Computed values

| crystal | case | functional | remark | result |
|---|---|---|---|---|
| clean Si(001)-2×1 with its top two layers of Ge | reaction SiH2Cl2(g) → SiHCl2* + H* (dissociative adsorption) at the two atoms of one dimer (bare Ge and bare Ge), 2.36 nm² cell | transition-state theory on r²SCAN+rVV10 | this method missed its lab check on barriers | common logarithm of the rate constant in s⁻¹ for the adsorbed reactant to cross the barrier at 800 °C 9.0; common logarithm of the rate constant in s⁻¹ for the adsorbed reactant to cross the barrier at 1000 °C 9.5 |
| hydrogen-terminated Si(001)-2×1 surface with SB steps in the non-rebonded configuration | reaction SiHCl(g) + H* → SiH2Cl* (insertion in a surface bond) at a surface Si atom at a step's edge, 4.73 nm² cell | transition-state theory on ωB97M-V//r²SCAN+rVV10 with a CCSD(T) cluster correction | not checked against measurements | common logarithm of the rate constant in s⁻¹ for the adsorbed reactant to cross the barrier at 800 °C 11.5; common logarithm of the rate constant in s⁻¹ for the adsorbed reactant to cross the barrier at 1000 °C 11.7 |
| alpha-cristobalite SiO$_2$ (101) surface, single silanol coverage 4.9 /nm² | reaction O-TaCl4* + Si2H6 → O-TaHCl3* + SiH2(SiH3)Cl (ligand swap with a co-reactant; following O-H* + TaCl5 → O-TaCl4* + HCl; the grafted Ta is bonded to one O and one OH of the surface), 1.63 nm² cell | transition-state theory on rev-vdW-DF2//r²SCAN+rVV10 | not checked against measurements | common logarithm of the rate constant in s⁻¹ for the adsorbed reactant to cross the barrier at 300 °C 2.7; common logarithm of the rate constant in s⁻¹ for the adsorbed reactant to cross the barrier at 400 °C 4.0 |